Calculated properties

- Bi on Mo's site in amorphous MoN, mean over sites: r²SCAN (remark: not checked against measurements; a learned potential made the glass; only 2 sites gave a value; sites were chosen for an easy hop of the host's atom) energy gained on bringing a Mo vacancy from far away to a neighbouring site 1.88 eV, migration energy for exchange with a neighbouring Mo vacancy 0.55 eV